Calculated properties

crystal & symmetry & functional & remark & calculated band gap [eV] \\
\hline
Cs2Ga2As2O & C2/m & r2SCAN+rVV10 & - & 1.33 \\
rubidium magnesium arsenide (Rb2Mg5As4) & Cmcm & r2SCAN+rVV10 & - & 1.96 \\
Ba3Co(CN)3 & P6_3/m & HSE & - & 1.18 \\
C13H24ClNO & P-1 & HSE & - & 5.20 \\
rubidium lithium zinc telluride (RbLiZnTe2) & I-4m2 & HSE & - & 2.50 \\
Ba3Rh(CN)3 & P6_3/m & HSE & - & 0.96 \\
Rb3YNp2Te6 & C2/m & HSE & - & 1.77 \\
potassium cadmium beryllium fluoride (KCdBe2F8) & C2/m & HSE & - & 2.73 \\
potassium lanthanum magnesium sulfide (KLaMgS3) & Pnma & HSE & - & 3.61 \\
C20H18N4NiO6 & P-1 & r2SCAN+rVV10 & - & 3.18 \\
thallium gold technetium oxide (TlAuTc2O8) & C2/m & r2SCAN+rVV10 & - & 0.88 \\
Pd3SnO6 & Cmmm & HSE & - & 0.00 \\
silver zirconium sulfide (Ag3ZrS4) & P-43m & r2SCAN+rVV10 & - & 0.00 \\
Ca3SbTe & Cmce & HSE & - & 0.55 \\
LiSrLa3MnO8 & Amm2 & r2SCAN+U & - & 2.44 \\
C12H18BaN8O10 & C2 & HSE & - & 4.20 \\
iron vanadium selenide (FeV2Se4) & Cm & r²SCAN & - & 0.19 \\
calcium silver bismuth fluoride (CaAgBiF6) & P4_2nm & HSE & - & 5.14 \\
lithium mercury platinum oxide (Li3Hg2PtO6) & C2/m & HSE & - & 0.00 \\
YMoN3 & C2/c & HSE & - & 2.98 \\
barium selenide (Ba3Se) & R-3m & r2SCAN+rVV10 & - & 0.00 \\
strontium ruthenium oxide (Sr2Ru2O7) & Fd-3m & HSE & - & 0.00 \\
cesium cerium mercury sulfide (Cs2CeHg2S5) & P2/c & r2SCAN+rVV10 & - & 1.22 \\
NaLiAs2S4 & P1 & HSE & - & 2.12 \\
gold scandium oxide (AuScO3) & Cmmm & HSE & - & 2.20 \\
SrZrSi3O9 & P-6c2 & HSE & - & 6.52 \\
CsPu(SO4)2 & P-1 & HSE & - & 3.79 \\
C15H13ClN2S & P-1 & HSE & - & 3.63 \\
SrNpZrO6 & P-31c & HSE & - & 3.88 \\
cesium rubidium strontium iodide (CsRbSrI4) & I4mm & r2SCAN+rVV10 & - & 4.13 \\
rubidium erbium fluoride (Rb3ErF6) & Fm-3m & HSE & 4f levels left out & 7.88 \\
PuGeON & Pmmn & HSE & - & 0.29 \\